Simulation summary

At the HSE06 hybrid DFT level, magnesium indium telluride (MgIn2Te4) [I-4, tetragonal] shows a calculated electronic band gap of 2.05 eV.
At the r2SCAN meta-GGA level, ThPd2Si2 [I4/mmm, tetragonal] shows a calculated electronic band gap of 0.00 eV.
According to HSE06 hybrid DFT, Pb2HfTiO6 [I4mm, tetragonal] has a calculated electronic band gap of 3.41 eV.
At the r2SCAN meta-GGA level, Mn5Fe5Si6 [Amm2, orthorhombic] (no spin) shows a calculated electronic band gap of 0.00 eV.